DFT results

Compound, Symmetry, System, Theory, Remark, Result
beta-trisilicon tetranitride, -, "P_Si defect, charge 0, spin 1/2, about C1 symmetry, nucleus: N with 1 P at 1.67 Å and 2 Si at 1.74 to 1.76 Å, 1.67 Å from the atom with the most spin", r2SCAN on HSE06 geometries, this charge is never the stable one, ¹⁴N quadrupole coupling constant e²qQ/h -2.43 MHz; spin density integrated over the atom's Voronoi cell 0.096 electrons
rock-salt AlN doped with 41.7 at.% Er (cation basis), -, "fully relaxed, single Al₂₈Er₂₀N₄₈ SQS", r2SCAN+rVV10, this method missed its lab check, energy relative to the wurtzite-type (B4) structure 223.2 meV per formula unit
zinc-blende Si₀.₅Ge₀.₅, -, "Cr_Si defect, ordered alloy, lowest-energy configuration for each charge state", HSE06, not checked against measurements, "(0/-) defect level above the top of the valence band 0.65 eV; rate of change with pressure of E_T − E_V for the (0/-1) level 0 meV/GPa; shift per unit pressure of the (0/-1) trap depth measured from the conduction band edge, E_C − E_T -18 meV/GPa"
CrB-type niobium monoboride, -, -, r2SCAN + SOC, not checked against measurements, "a-axis ρ₀λ figure of merit in the constant-mean-free-path approximation 19.3 ×10⁻¹⁶ Ω m²; product of bulk resistivity and electron mean free path for current along b, with constant mean free path 13.1 ×10⁻¹⁶ Ω m²; c-axis ρ₀λ figure of merit in the constant-mean-free-path approximation 12.8 ×10⁻¹⁶ Ω m²; orientation-averaged ρ₀λ figure of merit in the constant-mean-free-path approximation 14.6 ×10⁻¹⁶ Ω m²"
ZnInGaO4, R3m, "Co on In's site, ordered model, neutral, 1e20 defects/cm³", PBEsol (partly with r2SCAN force constants) + T-matrix and Boltzmann transport, "the same calculation in r2SCAN missed its lab check; the real, disordered material conducts heat much less well", average defect scattering rate of 0.5 THz phonons from the force-constant difference alone 0.0056 ns⁻¹; average defect scattering rate of 1 THz phonons from the force-constant difference alone 0.091 ns⁻¹; average defect scattering rate of 1.5 THz phonons from the force-constant difference alone 0.50 ns⁻¹; average defect scattering rate of 2 THz phonons from the force-constant difference alone 1.7 ns⁻¹; average defect scattering rate of 3 THz phonons from the force-constant difference alone 17 ns⁻¹; average defect scattering rate of 4 THz phonons from the force-constant difference alone 41 ns⁻¹
Al3Sc, Pm-3m, "Cr migration by the vacancy mechanism, on Al's site, paired with a vacancy of Al", PBEsol on r2SCAN geometries, -, local magnetic moment on Cr in the most stable configuration 2.81 μ_B
gaseous InCl2(OH), -, name: dichloro(hydroxo)indium, ωB97X-D3(BJ), -, shortest central atom–ligand distance d(In–Cl) 2.282 Å; longest In–Cl distance from the central atom to a ligand 2.297 Å; R_In–O 1.958 Å; Cl–In–Cl angle 120 °; bond angle ∠(Cl–In–O) 120 °
HCl + SiF₃(OSiH₃) reaction yielding SiF₃Cl + SiH₃(OH) in water, -, "un-ionized molecules at 1 M in pure water, without explicit solvation", ωB97M-V/C-PCM//B3LYP-D4, checked against only a few measurements, ΔG at 25 °C 39.3 kJ/mol
"hydroxylated α-Al2O3(0001), with 15.3 bridging OH per nm²", -, "F atom (bonded to 2 Al of the surface) of reacted PF5 (split into F4HOP (with OH from the slab, with no bond to the surface) and F (on Al)), coverage 0.73 per nm²", PBEsol ΔSCF on r2SCAN+rVV10 geometries, "its lab check passed, but had no case like this; other products may be lower", "F 1s binding energy (referenced to the vacuum level of the adsorbate-free surface, calibrated to one measured line) 689.43 eV"
amorphous In-Ga-Zn-O (In:Ga:Zn = 5:1:3), -, "O atom (bonded to 2 In and 2 Zn; 3.65 Å from the defect) at an O vacancy holding one H (charge -1; as H on metal; the missing O was bonded to 1 Ga and 2 Zn; nearest metals In at 1.6 Å, In at 1.8 Å, Zn at 1.9 Å, Zn at 3.5 Å and In at 3.6 Å)", r2SCAN, "not checked against measurements; a learned potential made the glass; it may ionize in a larger cell; metals trap two of the electrons, and in HSE06 such forms are almost never as stable as charge +1; without the cell's charged background, about 0.2 eV higher per unit of positive charge; with the core hole its sign may differ", "initial-state O 1s core-level shift (CLS) from the mean O binding energy in the defect-free film -0.26 eV; ΔE_B(O 1s, initial state) with respect to the same site in the defect-free cell -0.07 eV"
"vacant Si site near the SiO₂/4H-SiC interface, SiO₂ on both polar faces", -, "in 4H-SiC, 6.4 Å from C-face SiO₂/4H-SiC(000-1) interface 2, site coordinated by 4 C", HSE06, one site in one model; the defect moves or rebonds away from this site; a broken-symmetry spin state, "M_tot (spin) for charge state 0 0.00 μ_B; minimum C–C distance across the vacancy (q = 0) 1.55 Å; largest atomic Hirshfeld spin population, on C, charge state 0 0.46 μ_B"
"polar orthorhombic (Pca21) HfO2 with Al on 12.5% of the cation sites, Ti on 6.25% of the cation sites and compensating vacancies on 3.12% of the O sites", -, "stress-free, one quasi-random Hf26Al4Ti2O62 cell, uniform polarization reversal with oxygen crossing the cation planes, through Pbcm", PBEsol, the same calculation in r2SCAN+rVV10 missed its lab check; the polar phase is strongly distorted; real films switch at far lower fields, "intrinsic coercive field from max. dE/dP along the path, forward switching 15.4 MV/cm; intrinsic coercive field from the maximum slope of the switching path, backward 14.1 MV/cm"